Compound & Symmetry & System & expt. & Theory & Remark & Result \\
\hline
AsNbSi (100) & P4/nmm & t$_{film}$ = 10.4 Å & - & GGA-PBEsol & - & work function Φ 4.5 eV \\
RbAu (rubidium auride) & Pm$\bar{3}$m & $\mathrm{Ba_{Rb}}$ defect, 6.25% Ba doping & - & r²SCAN & - & cell length a 4.090 Å; average distance from the dopant site to its 8 nearest neighbors 3.339 Å; lattice volume change on a per-atom basis -0.676 % \\
Al$_5$As$_2$In$_3$P$_6$ & C2 & - & - & PBE+rVV10L & doubtful: it includes the strain energy of another functional's geometry & ΔE$_{mix}$ vs. I212121 In$_4$P$_3$As and I212121 Al$_4$P$_3$As 12.97 meV/atom \\
Ga2PSb & R3m & (11-20) surface, 4.1 Å film & - & GGA-PBE & - & electron affinity χ 3.8 eV \\
kochkarite (Bi$_4$PbTe$_7$) & - & neutral $\mathrm{Bi_{Te}}$ defect (site 3 of 4), supercell size: 36 atoms, reference: pure elements & - & PBE+D3(BJ) & - & formation energy E$_f$ 0.9 eV \\
TlGaTe$_2$ (thallium gallium telluride) & I4/mcm & (101) face, t$_{film}$ = 7.9 Å & - & DFT-LDA & doubtful: it includes the strain energy of another functional's geometry & surface energy per unit area 0.5 J/m^2 \\
rock-salt InAs & Fm-3m & (001) surface, 8.5 Å film & InAs (F-43m): surface energy 0.43 J/m² (single crystal, (110) face, indentation) & PW91 & - & surface energy per unit area 0.4 J/m^2 \\
K2AgAuO4 & P-1 & - & - & GGA-PBE & - & compression modulus 60 GPa \\
GeSi & Cm & neutral $\mathrm{V_{Ge}}$ defect (site 6 of 6), 36-atom supercell & - & DFT-LDA & - & average outward relaxation of the first-neighbor shell around the defect -0.319 Å; largest displacement magnitude among host-lattice atoms 0.453 Å \\
AsBInP & P3m1 & neutral $\mathrm{As_{P}}$ defect, 36-atom supercell & - & GGA-PBE & - & mean density of states in a window of roughly ±0.4 eV centred on E$_F$ 0.087 states/eV per atom \\
Co$_2$FeNi$_2$Pd$_3$ & Pm & - & - & GGA-PBEsol & - & net magnetization 1.1 μB/atom \\
Bi$_3$SSbTe$_5$ & P1 & neutral $\mathrm{O_{i}}$ defect, supercell size: 30 atoms, reference: pure elements & - & PBE+D3(BJ) & - & formation energy E$_f$ -0.7 eV \\